Calculated properties

## Hf5CN4 in No. 166
r2SCAN meta-GGA results
remark: doubtful
density of states within about 0.4 eV of the Fermi energy: 0.248 states/eV per atom

## ZrHfN2I2 in No. 160, neutral nitrogen vacancy (V_N) (next to 1 Hf and 3 Zr), 24-atom cell, from the pure elements
PBE+D3(BJ) results
remark: doubtful
formation energy: 3.4 eV